r2SCAN predicts that RbIn4 (space group I4/mmm, tetragonal) has a unscreened plasma energy of free electrons of 4.60 eV, a least unscreened plasma energy over polarisations of 2.80 eV, a lowest plasmon of 10.14 eV, a sunlight absorbed by an opaque piece of 40 %, a daylight through a 10 nm film of 21 % and a width of hyperbolic range of 0.00 eV.

r²SCAN+rVV10 predicts that Ag2GaGeSe4 (space group I-4, tetragonal) has a unscreened plasma energy of free electrons of 1.84 eV, a least unscreened plasma energy over polarisations of 1.32 eV, a lowest plasmon of 0.65 eV, an interband onset of 1.21 eV, a width of clear window above plasmon of 0.56 eV and a sunlight absorbed by an opaque piece of 72 %.

r2SCAN predicts that NbWMo3 (space group C2/m) has a unscreened plasma energy of free electrons of 7.07 eV, a least unscreened plasma energy over polarisations of 6.68 eV, a lowest plasmon of 10.91 eV, a plasmonic quality −ε1/ε2 at 633 nm of 0.07, a sunlight absorbed by an opaque piece of 34 % and a daylight through a 10 nm film of 15 %.

r2SCAN gives Au2CuAl (space group I-4m2) a unscreened plasma energy of free electrons of 6.78 eV, a least unscreened plasma energy over polarisations of 5.67 eV, a lowest plasmon of 14.11 eV, a plasmonic quality −ε1/ε2 at 633 nm of 0.71, a sunlight absorbed by an opaque piece of 30 % and a daylight through a 10 nm film of 26 %.

r2SCAN predicts that YPt3Al9 (space group R32) has a unscreened plasma energy of free electrons of 3.35 eV, a least unscreened plasma energy over polarisations of 2.83 eV, a lowest plasmon of 16.74 eV, a sunlight absorbed by an opaque piece of 52 %, a daylight through a 10 nm film of 23 % and a width of hyperbolic range of 0.00 eV.

r2SCAN gives Pt2AgZn2 (space group P4/mbm) a unscreened plasma energy of free electrons of 6.50 eV, a least unscreened plasma energy over polarisations of 6.12 eV, a plasmonic quality −ε1/ε2 at 633 nm of 0.79, a sunlight absorbed by an opaque piece of 32 %, a daylight through a 10 nm film of 34 % and a width of hyperbolic range of 0.00 eV.

r2SCAN predicts that Cu2Au4Ga (space group I4/mmm) has a unscreened plasma energy of free electrons of 6.65 eV, a least unscreened plasma energy over polarisations of 6.31 eV, a plasmonic quality −ε1/ε2 at 633 nm of 1.0, a sunlight absorbed by an opaque piece of 27 %, a daylight through a 10 nm film of 35 % and a width of hyperbolic range of 0.00 eV.

r2SCAN gives CaTaAs2 (space group R-3m, rhombohedral) a unscreened plasma energy of free electrons of 3.49 eV, a least unscreened plasma energy over polarisations of 1.63 eV, a lowest plasmon of 17.63 eV, a sunlight absorbed by an opaque piece of 55 %, a daylight through a 10 nm film of 51 % and a width of hyperbolic range of 0.00 eV.

r2SCAN predicts that Pd9Al2Sb (space group P4/mmm, tetragonal) has a unscreened plasma energy of free electrons of 3.47 eV, a least unscreened plasma energy over polarisations of 3.32 eV, a plasmonic quality −ε1/ε2 at 633 nm of 0.21, a sunlight absorbed by an opaque piece of 37 %, a daylight through a 10 nm film of 16 % and a width of hyperbolic range of 0.00 eV.

r2SCAN gives Hf3Zr2NbN6 (space group C2/m, monoclinic) a unscreened plasma energy of free electrons of 5.84 eV, a least unscreened plasma energy over polarisations of 5.07 eV, a lowest plasmon of 3.59 eV, a width of clear window above plasmon of 0.00 eV, a plasmonic quality −ε1/ε2 at 633 nm of 2.3 and a sunlight absorbed by an opaque piece of 20 %.

r2SCAN gives Nb10Ge6P (space group P-31m, trigonal) a unscreened plasma energy of free electrons of 2.67 eV, a lowest plasmon of 20.18 eV, a plasmonic quality −ε1/ε2 at 633 nm of 0.11, a sunlight absorbed by an opaque piece of 41 %, a daylight through a 10 nm film of 25 % and a width of hyperbolic range of 0.00 eV.

r2SCAN gives Y3Zn3Al8 (space group Immm, orthorhombic) a unscreened plasma energy of free electrons of 3.71 eV, a least unscreened plasma energy over polarisations of 3.05 eV, a lowest plasmon of 14.47 eV, a sunlight absorbed by an opaque piece of 37 %, a daylight through a 10 nm film of 14 % and a width of hyperbolic range of 0.00 eV.

r2SCAN gives Y2Cu3Au (space group Fmmm, orthorhombic) a unscreened plasma energy of free electrons of 4.95 eV, a least unscreened plasma energy over polarisations of 4.04 eV, a lowest plasmon of 12.03 eV, a plasmonic quality −ε1/ε2 at 633 nm of 1.5, a sunlight absorbed by an opaque piece of 30 % and a daylight through a 10 nm film of 49 %.

r2SCAN gives Co2Ni4Cu (space group R-3m) a unscreened plasma energy of free electrons of 7.03 eV, a least unscreened plasma energy over polarisations of 5.95 eV, a lowest plasmon of 11.45 eV, a plasmonic quality −ε1/ε2 at 633 nm of 0.64, a sunlight absorbed by an opaque piece of 27 % and a daylight through a 10 nm film of 22 %.

r2SCAN predicts that V2PdN (space group R3m) has a unscreened plasma energy of free electrons of 3.81 eV, a least unscreened plasma energy over polarisations of 3.01 eV, a lowest plasmon of 11.93 eV, a plasmonic quality −ε1/ε2 at 633 nm of 0.18, a sunlight absorbed by an opaque piece of 35 % and a daylight through a 10 nm film of 15 %.

r2SCAN predicts that Y2AuC (space group P63/mmc) has a unscreened plasma energy of free electrons of 2.71 eV, a least unscreened plasma energy over polarisations of 2.19 eV, a lowest plasmon of 1.13 eV, a width of clear window above plasmon of 0.00 eV, a sunlight absorbed by an opaque piece of 53 % and a daylight through a 10 nm film of 23 %.

r2SCAN predicts that Mg6AgGa5 (space group Cmmm) has a unscreened plasma energy of free electrons of 7.94 eV, a least unscreened plasma energy over polarisations of 7.71 eV, a lowest plasmon of 12.88 eV, a plasmonic quality −ε1/ε2 at 633 nm of 1.4, a sunlight absorbed by an opaque piece of 17 % and a daylight through a 10 nm film of 19 %.

r2SCAN predicts that LiY2Ir (space group Fm-3m, cubic) has a unscreened plasma energy of free electrons of 4.37 eV, a lowest plasmon of 11.27 eV, a sunlight absorbed by an opaque piece of 51 %, a daylight through a 10 nm film of 45 % and a mean interband ε2 from 800 to 2500 nm of 19.

r²SCAN+rVV10 gives InTeS2 (space group R-3m, rhombohedral) a unscreened plasma energy of free electrons of 3.60 eV, a least unscreened plasma energy over polarisations of 1.83 eV, a lowest plasmon of 17.01 eV, an interband onset of 0.73 eV, a sunlight absorbed by an opaque piece of 57 % and a daylight through a 10 nm film of 54 %.

r2SCAN gives CaRh6P4 (space group P-6m2) a unscreened plasma energy of free electrons of 2.90 eV, a least unscreened plasma energy over polarisations of 2.85 eV, a lowest plasmon of 20.24 eV, a sunlight absorbed by an opaque piece of 49 %, a daylight through a 10 nm film of 22 % and a width of hyperbolic range of 0.00 eV.

r2SCAN gives La2Pt3ZnGa4 (space group P-4m2) a unscreened plasma energy of free electrons of 4.40 eV, a least unscreened plasma energy over polarisations of 2.75 eV, a lowest plasmon of 13.59 eV, a plasmonic quality −ε1/ε2 at 633 nm of 0.33, a sunlight absorbed by an opaque piece of 38 % and a daylight through a 10 nm film of 30 %.

r2SCAN predicts that BaPt2InSn (space group P2_1/m, monoclinic) has a unscreened plasma energy of free electrons of 3.84 eV, a least unscreened plasma energy over polarisations of 3.17 eV, a lowest plasmon of 11.44 eV, a plasmonic quality −ε1/ε2 at 633 nm of 0.46, a sunlight absorbed by an opaque piece of 39 % and a daylight through a 10 nm film of 34 %.

r2SCAN gives YCuAu (space group Cmcm, orthorhombic) a unscreened plasma energy of free electrons of 4.41 eV, a least unscreened plasma energy over polarisations of 3.73 eV, a lowest plasmon of 11.40 eV, a plasmonic quality −ε1/ε2 at 633 nm of 0.04, a sunlight absorbed by an opaque piece of 43 % and a daylight through a 10 nm film of 32 %.

r2SCAN predicts that MnAu4Bi (space group P4/mmm, tetragonal) has a unscreened plasma energy of free electrons of 6.16 eV, a least unscreened plasma energy over polarisations of 5.39 eV, a lowest plasmon of 10.31 eV, a plasmonic quality −ε1/ε2 at 633 nm of 0.64, a sunlight absorbed by an opaque piece of 30 % and a daylight through a 10 nm film of 24 %.